Simulation summary

monoclinic vanadium ditelluride (space group C2/m, monoclinic), 2D sheet, 2L
functional: rMS-RPBEl
density of states within about 0.2 eV of the Fermi level: 0.496 states/eV per atom
spin polarisation near the Fermi level: 48.26 %
largest spin moment on one atom: 1.818 μB